Simulation summary

Within r2SCAN, ZrNb2N3 (P-6m2) is found to have a DOS within ~0.4 eV of EF of 0.295 states/eV per atom.

Within optB86b-vdW, WTlOBr4 (C2/m) is found to have a DOS within ~0.4 eV of EF of 0.583 states/eV per atom.